r2SCAN+rVV10 with HSE06 band edges predicts that a F-43m BP(110)/F-43m GaN(110) heterostructure has an E$_v$(BP) - E$_v$(GaN) of 2.02 eV. r2SCAN+rVV10 with HSE06 band edges predicts that a P-3m1 ZrSe$_2$(0001)/P-3c1 Mg$_4$Ta$_2$O$_9$(0001) heterostructure has an E$_v$(ZrSe$_2$) - E$_v$(Mg$_4$Ta$_2$O$_9$) of 0.35 eV and an E$_c$(ZrSe$_2$) - E$_c$(Mg$_4$Ta$_2$O$_9$) of -4.69 eV.